Calculated properties

Formula	Space group	Case	Functional	Remark	Result
amorphous oxide with a metal composition of In:Ga:Zn = 2:3:1	-	O vacancy holding one H (charge 0; as H on metal; the missing O was bonded to 1 In and 2 Ga; nearest metals Ga at 1.7 Å, In at 2.2 Å, Ga at 2.4 Å, Ga at 3.4 Å and Ga at 3.8 Å)	HSE06	not checked against measurements; a learned potential made the glass	relative energy E_rel (zero at the mean of the two neighboring charge states, positive for a never-stable form) 1.02 eV
cubic indium(III) oxide	-	complex of Sn incorporated on the In sublattice and N incorporated on the O sublattice (SnIn–NO), charge +1, spin 1/2, on the In site with 6 O at a mean 2.18 Å, about C1 symmetry, nucleus: In with 5 O at 2.13 to 2.33 Å and 1 N at 2.22 Å, 2.22 Å from the atom with the most spin	PBEsol on HSE06 geometries	the sign means little, as η is near 1	¹¹⁵In nuclear quadrupole coupling constant -76.9 MHz
low-cristobalite SiO₂ (101) facet carrying trimethylsilyloxy groups at 2.4/nm² and OH at 2.4/nm²	-	N atom (in a molecule with no bond to the surface; bonded to 2 C and Hf; one of 4 alike) of intact adsorbed Hf(NEtMe)4, coverage 0.61 per nm²	r2SCAN ΔSCF on r2SCAN+rVV10 geometries	not checked against measurements; one of several forms of this termination	N 1s core-level shift relative to N bonded to 2 C and one Hf in gas-phase Hf(NEtMe)4 -0.64 eV; initial-state component of the N 1s XPS chemical shift relative to nitrogen bonded to 2 C and Hf in gaseous tetrakis(ethylmethylamido)hafnium -0.11 eV; final-state component of ΔBE(N 1s) vs. N bound to 2 C and Hf in Hf(NEtMe)4(g) -0.53 eV
Co (cobalt)	P6₃/mmc, No. 194	isolated 0.79 nm thick (0001) slab, 4 atomic layers, with 9.6 O atoms/nm² adsorbed in an ordered layer on the top face, 300 K, current along [11-20]	PBEsol	not checked against measurements	ballistic conductance per unit width G/W 9.52 G₀/nm; ballistic conductance per unit cross-sectional area 0.931 ×10¹⁵ S/m²; area-normalized ballistic conductance relative to bulk 0.834; electrical conductivity normalized to the bulk value for the same constant relaxation time 0.548; relative contribution of the majority spin channel to the total ballistic conductance 33 %
Si diffusion along the coincidence interface of W(001) with TiN(001)	-	matched at 8:9 surface cells, rotated by 45°, TiN strained by -0.2% and -0.2%	PBEsol	the same calculation in r2SCAN missed its lab check; an idealized interface	ΔE for moving the solute from its most stable bulk W site to the segregation site (negative = downhill) -1.75 eV
Li-substituted m-phase HfO₂ (P21/c) with a Li cation fraction of 6.25% and a compensating O-vacancy fraction of 4.69%	-	stress-free, one quasi-random Hf30Li2O61 cell	r2SCAN+rVV10	-	beta angle of the monoclinic unit cell 99.3 deg; volume per cation site 34.21 Å^3
a free-standing (001) film of 6 cation layers cut from antipolar orthorhombic (Pbca) HfO2	-	indexed on a 10.0 × 5.2 × 5.0 Å cell, at +3% biaxial strain, bare	r2SCAN on r2SCAN+rVV10 geometries	not checked against measurements; it may have no barrier to the lower form; only metastable	specific surface energy (mean of both faces, relative to the equally strained crystal) 1.77 J/m^2; energy relative to the unstrained bulk monoclinic (P21/c) phase 630.6 meV per cation; absolute vacuum-level difference between the two surfaces 0.00 eV
Al-site Zn near the a-Al₂O₃/a-InGaZnO₄ interface	-	0.9 Å into the amorphous Al2O3 from interface 1, at a site bonded to 4 O, Fermi level at the VBM of amorphous InGaZnO4, against hcp Zn and fcc Al	HSE06	one site in one model; a hybrid's energy for a metal is a doubtful reference; not checked against measurements	ΔH_f (q = -1) 6.92 eV
reaction MoCp(CO)2(NO)* → Mo(cyclo[CCHCHCHCH])(CO)2(NO)* + H* on Mo(110) precovered with 9.1 CO per nm²	-	1.75 nm² cell	rev-vdW-DF2	this method missed its lab check on clean surfaces' barriers; an adsorbed state may be short-lived; the barrier may be too high, as the path starts above the reactants' lowest state; the layer rearranges into a higher form than its reference, and a lower one may exist	intrinsic activation energy of the surface step, from the adsorbed reactant 2.71 eV
low-density amorphous InGaZnO₄ (4.75 g/cm³)	-	In atom (bonded to 5 O and 1 H; to 6 O without the defect; 2.07 Å from the defect) at an O vacancy holding two H (charge 0; as two H on metals; the missing O was bonded to 2 In, 1 Ga and 1 Zn; nearest metals In at 2.0 Å, Ga at 2.3 Å, Zn at 2.6 Å, In at 2.6 Å and Zn at 3.5 Å)	r2SCAN	such values missed their lab check, which had only other elements; a learned potential made the glass; includes a lasting rearrangement of the glass	C_Q (e²qQ/h) of ¹¹⁵In 183 MHz; quadrupolar asymmetry parameter η_Q 0.09
the reaction Ir(CH2CHCH2)(CO)3* → Ir(CH2CHCH2)(CO)2* + CO* on Ir(211) precovered with 7.7 NH per nm²	-	1.82 nm² cell	rev-vdW-DF2	this method missed its lab check on clean surfaces' barriers; an adsorbed state may be short-lived; it may split as it lands	intrinsic activation energy of the surface step, from the adsorbed reactant 0.01 eV
gaseous Ti(CH3CH(CH3)O)(CH3)Cl2	-	-	ωB97X-D3(BJ)	-	magnitude of the dipole moment 3.40 D